Calculated properties

With r2SCAN+rVV10 with HSE06 band edges, we obtain for the point defect Nᵢ in GeAsSe (No. 52) (remark: a lower state may be missing) a (0/+1) charge transition level above the VBM of 0.64 eV, a donor ionization energy (0/+1) of 1.63 eV, an acceptor ionization energy (−1/0) of 1.47 eV and a (−1/0) charge transition level below the CBM of 0.80 eV. Calculations on the reaction Al(N(CH3)2)2* + NiCl2* → Al(N(CH3)2)2Cl* + NiCl* on Al/Ni-terminated NiAl(110) with harmonic transition-state theory on rev-vdW-DF2 (remark: this method missed its lab check on barriers) yield a base-10 logarithm of the per-site reverse rate constant in s⁻¹ at 300 °C and unit coverages of 9.0. Calculations on an unsupported 3-cation-layer ZrO₂ (101) slab cleaved from the tetragonal P42/nmc phase (indexed on a 3.6 × 3.6 × 5.2 Å cell, with 4 × (O replaced by 2 F) on each face per 45 Å² cell) with r2SCAN+rVV10 (remark: not checked against measurements; it may have no barrier to the lower form; only metastable) yield an average Bader charge on the cations of cation plane 1, counting inwards from the surface (mean of the two sides) of 2.74 e and an average Bader charge on the cations of cation plane 2, counting inwards from the surface (mean of the two sides) of 2.70 e. Calculations on the reaction O-H* + Ti(OiPr)4 → O-Ti(OiPr)3* + iPrOH (first ligand exchange) on hydroxylated monoclinic HfO₂(001) with 7.6 bridging OH/nm² (1.06 nm² cell) with r2SCAN+rVV10 yield a product-state bond length of the newly formed Ti–O bond of 1.88 Å. With PBEsol ΔSCF on HSE06 geometries, we obtain for a Si atom (bonded to 4 Si at 2.32 to 2.38 Å; 2.5 Å from the defect's centre; 1.4 Å into the Si from the interface) at an O vacancy with added H (charge -1; 1.1 Å into the Si from the interface) in a stack of Si(001)–SiO₂ interface model 2 (remark: atoms' shifts narrowly missed their lab check; one small model of the interface; the passivant doesn't stay bonded at the defect; the frozen core made Si's shifts 12% too large in test molecules) a Si 2p CLS vs. the average BE inside defect-free Si of -0.53 eV, a silicon 2p chemical shift excluding final-state screening, referred to the average photoemission line inside the Si without the defect of -0.65 eV and a Si 2p final-state shift, referenced to the mean peak position in the interior of the pristine Si of 0.12 eV. Calculations on an adlayer of NO on the Al termination of Al₃Ti(110) (1.4 nm² cell) with rev-vdW-DF2 (remark: the surface itself rearranges; at best metastable in rev-vdW-DF2) yield a work function at a coverage of 2.9 per nm² of 4.41 eV and a work function at a coverage of 5.7 per nm² of 5.26 eV. Calculations on a neutral Si atom interacting with a neutral K atom in vacuum (lowest electronic state found, classical scattering by the repulsive part of the potential, by centre-of-mass energy) with scalar-relativistic PBE0 (remark: not checked against measurements) yield a σ_m at 100 eV of 3.40 Å², a σ_m at 300 eV of 1.82 Å², a σ_m at 1000 eV of 0.781 Å² and a σ_m at 3000 eV of 0.334 Å². With r2SCAN+rVV10, we obtain for single Nb atom on freestanding h-BN monolayer with a 21.8° tilt grain boundary of pentagon-heptagon (5-7) pairs containing B-B bonds (where it lands from below) a QTAIM charge of Nb of 0.70 e, a local magnetic moment on the Nb atom from Hirshfeld partitioning of 2.63 μB, a total spin moment of the cell of 3 μB, a nearest-neighbour Nb–N distance of 2.30 Å and a nearest-neighbour Nb–B distance of 2.35 Å. Calculations on Sc on Ti's site at the I2 stacking fault on (0001) in Ti (P63/mmc) with r2SCAN meta-GGA yield a nearest-neighbour distance of Sc at the site closest to the fault plane of 2.942 Å, a shortest interatomic distance to Sc at a site far from the fault of 2.931 Å and a relaxation volume far from the fault of 5.6 Å³. Calculations on the gas-phase dissociation ZrCp(NMe2)2 → Zr(NMe2)2 + Cp with r2SCAN-D4//ωB97X-D3(BJ) (remark: not checked against measurements; a ground state's spin is unsure) yield a BDE at 0 K of 4.26 eV. With PBEsol on HSE06 geometries, we obtain for a Si dangling bond (backed by three C) (charge -1; 0.5 Å into the 4H-SiC from the interface at the Si face (0001) of 4H-SiC; nearest its centre are Si at 0.0 Å, C at 2.0 Å and C at 2.0 Å) in a stack of model 2 of the polar SiO₂/4H-SiC interfaces (remark: atoms' shifts narrowly missed their lab check; one small model of the interface) a mean initial-state O 1s core-level shift (CLS) in binding energy due to the defect for 2 atoms at 3.2 Å from its centre of -0.49 eV, a mean initial-state Si 2p core-level shift (CLS) in binding energy due to the defect for 2 atoms at 3.2 Å from its centre of -0.54 eV, a defect-induced initial-state Si 2p core-level shift for one atom 3.3 Å from the defect center of -0.59 eV, a defect-induced initial-state O 1s binding-energy shift for one atom 3.3 Å from the defect center (lower-valued of 2 site types at that distance) of -0.53 eV and a defect-induced initial-state O 1s binding-energy shift for one atom 3.3 Å from the defect center (higher-valued of 2 site types at that distance) of -0.44 eV. Calculations on an anatase TiO₂ supercell of 8 formula units with 2 Ti replaced by In and 2 Li added interstitially (lowest arrangement found, stress-free, space group P1, the ideal anatase cell's axes a ≤ b) with PBEsol on r2SCAN+rVV10 geometries (remark: not checked against measurements) yield an average Born effective charge of Ti along the a axis of 5.69 e, an average Ti Born charge Z* parallel to b of 5.52 e, a Born effective charge along c averaged over all Ti ions of 5.13 e, an average Born effective charge of In along the a axis of 3.96 e, an average In Born charge Z* parallel to b of 3.70 e and a Born effective charge along c averaged over all In ions of 3.74 e. Calculations on a Ga atom (with a share of the trapped electrons; neighbours O at 1.88, 1.89 and 1.90 Å; nearest metal Ga at 2.60 Å; 1.56 Å from the defect) at an O vacancy (charge 0; the missing O was bonded to 2 Ga and 1 Zn; nearest metals Ga at 1.6 Å, Ga at 1.6 Å, Zn at 2.0 Å, Zn at 3.8 Å and In at 3.8 Å) in InGaZnO₄ in the amorphous state with LAK ΔSCF on r2SCAN geometries (remark: not checked against measurements; a learned potential made the glass) yield a ΔE_B(Ga 2p) with respect to the pristine-film Ga average of 0.07 eV. With LAK, we obtain for LuRh (Pm-3m) (r2SCAN structure) an average carrier speed at the Fermi level of 8.05 ×10⁵ m/s. With RPBE + transition-state theory with r2SCAN vibrations, we obtain for TaSi2 (P6222) (0.2 at.% excess Ta) (remark: the same calculation in r2SCAN missed its lab check on diffusion in compounds; a lower path may exist) an activation energy for net-transport (non-tracer) diffusion of Si along the c axis at 300 °C of 1.67 eV, a log10 of the mass-transport (non-tracer) diffusion coefficient of Si along the c axis in cm²/s at 100 °C of -25.1, a log10 of the mass-transport (non-tracer) diffusion coefficient of Si along the c axis in cm²/s at 300 °C of -17.3 and a log10 of the mass-transport (non-tracer) diffusion coefficient of Si along the c axis in cm²/s at 400 °C of -15.1. With B2GP-PLYP-D3(BJ)//ωB97X-D3(BJ), we obtain for the reaction CoH(CO)₂(g) → CoH(CO)(g) + CO(g) (remark: not checked against measurements) a BDE at 0 K of 0.88 eV. Calculations on the point defect Wᵢ in elemental silicon (in its lowest form at each charge) with DD-r2SCAN yield an elastic dipole P at charge 0, with P_ij = P δ_ij (positive for expansion of the host) of 1.6 eV. Calculations on the reaction [C7H17NO2Si]H* + MoCl5 → [C7H17NO2Si]MoCl4* + HCl at a full inhibitor layer of (3-aminopropyl)triethoxysilane (bound by APTES + H* → SiC7H18NO2* + C2H6O; 1.4 per nm²) on amorphous SiO2 with 4.1 OH per nm² (1.45 nm² cell) with r2SCAN+rVV10 (remark: an unconfirmed saddle; one patch of a glass that a learned potential made; the slab has a lower form) yield a H–Cl distance between the reacting atoms in the transition state of 1.39 Å, a Mo–N distance between the reacting atoms in the transition state of 1.99 Å, a N–H distance between the reacting atoms in the transition state of 1.59 Å and a Mo–Cl distance between the reacting atoms in the transition state of 2.85 Å. Calculations on the reaction Al(CH3)(Cp)* → Al(Cp)* + CH3* on Al/Co-terminated CoAl(110) with harmonic transition-state theory on RPBE//rev-vdW-DF2 yield a log10(k_1/s⁻¹), forward step, T = 200 °C of -2.5, a log10(k_1/s⁻¹), forward step, T = 300 °C of 0.0, a log10(k_1/s⁻¹), forward step, T = 400 °C of 1.7 and a base-10 logarithm of the per-site reverse rate constant in s⁻¹ at 300 °C and unit coverages of -2.5. Calculations on an isolated pair of neutral K and Cd atoms (lowest electronic state found, head-on collision, by centre-of-mass energy) with scalar-relativistic r2SCAN (remark: not checked against measurements) yield a minimum internuclear distance at a collision energy of 1 eV of 2.551 Å, a minimum internuclear distance at a collision energy of 3 eV of 2.165 Å, a minimum internuclear distance at a collision energy of 10 eV of 1.737 Å, a minimum internuclear distance at a collision energy of 30 eV of 1.406 Å, a minimum internuclear distance at a collision energy of 100 eV of 1.080 Å and a minimum internuclear distance at a collision energy of 300 eV of 0.822 Å. With r2SCAN+rVV10//PBE0-D3(BJ), we obtain for the gas-phase reaction SiCl3F → SiCl2F + Cl a Δ_rH(298 K) of 458.1 kJ mol⁻¹. Calculations on Ru on Si's site in 3C-SiC (F-43m) with r2SCAN meta-GGA yield a Bader charge of the Ru atom in charge state +2 of 1.02 e, a Bader charge of the Ru atom in charge state +1 of 0.90 e and a Bader charge of the Ru atom in charge state 0 of 0.76 e. Calculations on the elementary step (CH₃)₃CNH* + * → (CH₃)₃CN* + H* on Mo₃Si(110) with Si termination with harmonic transition-state theory on RPBE//rev-vdW-DF2 yield a log10(k_1/s⁻¹), forward step, T = 200 °C of 0.5, a log10(k_1/s⁻¹), forward step, T = 300 °C of 2.8, a log10(k_1/s⁻¹), forward step, T = 400 °C of 4.3 and a base-10 logarithm of the per-site reverse rate constant in s⁻¹ at 300 °C and unit coverages of 5.7. Calculations on the point defect Crᵢ in gallium(III) phosphide with r2SCAN with HSE06 band edges (remark: a lower state may be missing; such peaks were too low in GaN) yield an emission peak energy for radiative hole capture in charge state 0 of 1.71 eV.